DFT results

* ErWO4 in Cmmm: MACE-MPA-0 (machine-learned potential) (remark: without LO-TO splitting) maximum zone-center phonon frequency (no LO-TO splitting) 764 cm^-1
* Ga6PAs5 in P3m1: r2SCAN meta-GGA heat of formation -0.45 eV per atom
* BiSrPO6 in P312: DFT (PBEsol) calculated VBM–CBM gap 1.52 eV
* GaIn5As6 in P31m: DFT (PBEsol) (remark: without LO-TO splitting) maximum zone-center phonon frequency (no LO-TO splitting) 240 cm^-1
* HfTa2Si2C5 in P3m1: r2SCAN meta-GGA electronic DOS in a window of about ±0.2 eV centered on the Fermi energy 0.251 states/eV per atom
* VSCl in C2/m: DFT-LDA net magnetization 0.00 μB/atom
* HgPb2Se2Te in P-3m1: r²SCAN-L heat of formation -0.39 eV per atom
* Ba3FeBi2O9 in P-3m1, at 1.5 GPa: HSE06 hybrid DFT net magnetization 0.31 μB/atom
* InCuAg4 in P3m1: r2SCAN meta-GGA average volume per atom 17.4 Å³ per atom
* CaInCl3 in Cmcm: r2SCAN meta-GGA crystal density 3.038 g/cc, mean nearest-neighbour distance 2.803 Å, a-axis lattice constant 4.063 Å, unit-cell edge length b 13.56 Å, c-axis lattice parameter 10.37 Å, mean distance between the Cl site and its first-shell neighbors 2.820 Å
* Hg4CdTe5 in R3m: r²SCAN+D4 average volume per atom 35.0 Å³ per atom
* ZnTlAlSe3Te in P1, -1.5% biaxial strain in the (001) plane: PET-MAD-S 1.6 (machine-learned potential) average volume per atom 27.4 Å³ per atom
* AlAg2KF6 in Fm-3m: r2SCAN meta-GGA calculated minimum direct energy gap 3.216 eV
* SrLaAuSTe2 in Cmcm: LMBJ hole effective mass (harmonic mean over directions) 0.639 m_e
* TlLaNa2I6 in R3, at a pressure of 3 GPa: DFT (PBEsol) (remark: without LO-TO splitting) maximum zone-center phonon frequency (no LO-TO splitting) 190 cm^-1
* Hg4C4PN7 in P1: r²SCAN+rVV10 heat of formation 0.39 eV per atom
* CuNi4W in F-43m: DFT (PBEsol) average volume per atom 11.4 Å³ per atom
* ZnRh2Co in P4/mmm: DFT-LDA electronic DOS in a window of about ±0.2 eV centered on the Fermi energy 1.555 states/eV per atom, avg. Fermi velocity vF 2.199 10⁵ m/s, spin polarization near the Fermi level -29.19 %, largest atomic spin magnetic moment 1.656 μB
* HfSi2GeO8 in Cmm2: DFT (PBEsol) calculated minimum direct energy gap 2.617 eV
* In2SbBi in I-42d: revPBE0 (remark: doubtful: the k-mesh, or the interpolation on it, may be too coarse) calculated VBM–CBM gap 0.46 eV
* La2AsS in P4/mmm: HSE06 hybrid DFT (remark: doubtful: it includes the strain energy of another functional's geometry) heat of formation -2.12 eV per atom
* CoRuMo6 in Pm-3: HSE06 hybrid DFT (remark: doubtful) heat of formation 0.11 eV per atom
* Hg4ZnBeTeSe5 in Cm: r2SCAN meta-GGA heat of formation -0.41 eV per atom
* VTi3Zr2O2 in Imm2: HSE12s average volume per atom 14.1 Å³ per atom